- AuCo9In2 (space group Cmmm, orthorhombic), external pressure of 6 GPa: optB88-vdW density of states within about 0.4 eV of the Fermi level 1.458 states/eV per atom, spin polarisation near the Fermi level -75.14 %, largest spin moment on one atom 1.522 μB
- HfTi3Si4 (space group P21/m), -1.5% uniaxial strain along [100]: LAK density of states within about 0.4 eV of the Fermi level 0.333 states/eV per atom
- AuAg2Cu2In7 (space group P2), -3% biaxial strain in the (001) plane, other dimensions held: DFT-PBEsol density of states within about 0.4 eV of the Fermi level 0.351 states/eV per atom, mean in-plane stress, positive in tension -6.365 GPa
- InAuO (space group P4222): DFT (r2SCAN) density of states within about 0.4 eV of the Fermi level 0.212 states/eV per atom
- Be12Fe (space group I4/mmm, tetragonal), using the Be12Ti cell parameters: LAK density of states within about 0.4 eV of the Fermi level 0.189 states/eV per atom, spin polarisation near the Fermi level -9.30 %, largest spin moment on one atom 2.589 μB
- La2Pd4Ga3Al3 (space group P6/mmm, hexagonal): revPBE density of states within about 0.4 eV of the Fermi level 0.435 states/eV per atom
- TiPt3Se4Te4 (space group P3m1, trigonal): rVV10 density of states within about 0.4 eV of the Fermi level 0.353 states/eV per atom
- Lu2CoGa8 (space group P4/mmm, tetragonal): DFT-PBEsol density of states within about 0.4 eV of the Fermi level 0.355 states/eV per atom
- TiCo2Ta (space group P4/mmm, tetragonal), shear strain of +2.4% between the [001] and [110] directions: DFT-PBEsol density of states within about 0.4 eV of the Fermi level 1.087 states/eV per atom, largest spin moment on one atom 0.828 μB, energy relative to the unstrained cell 1.757 meV/atom, shear stress 1.742 GPa
- W2MoReS8 (space group Imm2, orthorhombic): DFT (r2SCAN) density of states within about 0.4 eV of the Fermi level 0.222 states/eV per atom
- Fe3N4 (space group Fd-3m, cubic): LDA+U density of states within about 0.4 eV of the Fermi level 0.329 states/eV per atom, spin polarisation near the Fermi level -51.97 %, largest spin moment on one atom 3.192 μB
- TaNbO4 (space group P21/c, monoclinic): DFT (r2SCAN) density of states within about 0.4 eV of the Fermi level 0.402 states/eV per atom
- Ge2Si4C (space group Cm, monoclinic), ε_biax = -1% in the (010) plane: GFN1-xTB (tight binding) density of states within about 0.4 eV of the Fermi level 0.099 states/eV per atom
- Sn5Si6 (space group C2/c, monoclinic), external pressure of 6 GPa: DFT-PBE density of states within about 0.4 eV of the Fermi level 0.448 states/eV per atom
- K3NaCrCl6 (space group R-3m, rhombohedral): DFT (LDA) density of states within about 0.4 eV of the Fermi level 0.227 states/eV per atom, spin polarisation near the Fermi level 100 %, largest spin moment on one atom 3.939 μB
- WVO4 (space group Pc, monoclinic): WC (remark: doubtful: the average over energy may be far from the value at the Fermi level itself, and can even change the other way) density of states within about 0.4 eV of the Fermi level 0.426 states/eV per atom
- Hf2Ti5IrSi8 (space group Pm, monoclinic), ε_biax = +1.2% in the (010) plane: DFT-PBE density of states within about 0.4 eV of the Fermi level 0.495 states/eV per atom
- Mg14CuCoO16 (space group P4/mmm, tetragonal), -4.5% (001) biaxial strain, out-of-plane dimension fixed: DFT-PBE (remark: doubtful) density of states within about 0.4 eV of the Fermi level 0.127 states/eV per atom, spin polarisation near the Fermi level -51.37 %
- HfMo2N3 (space group P-3m1, trigonal): DFT-PBEsol density of states within about 0.4 eV of the Fermi level 0.360 states/eV per atom, energy relative to the P-6m2 order -16.89 meV/atom
- TiSnSe4 (space group Imma, orthorhombic): MS2 density of states within about 0.4 eV of the Fermi level 0.243 states/eV per atom
- WMoS4 (space group Pm, monoclinic), ε_biax = +2.4% in the (001) plane: DFT-PBEsol density of states within about 0.4 eV of the Fermi level 0.317 states/eV per atom
- TlTi5S8 (space group C2/m, monoclinic), ε_biax = -1.2% in the (001) plane: DFT-PBEsol density of states within about 0.4 eV of the Fermi level 0.551 states/eV per atom, energy relative to the unstrained cell 2.521 meV/atom, mean in-plane stress, positive in tension -1.823 GPa
- SnGeSe4 (space group P-3m1, trigonal), shear strain of +4.5% between the [0001] and [1-100] directions: RPBE+D3 density of states within about 0.4 eV of the Fermi level 0.247 states/eV per atom
- NbW2ReS8 (space group Pmm2, orthorhombic): TPSS density of states within about 0.4 eV of the Fermi level 0.345 states/eV per atom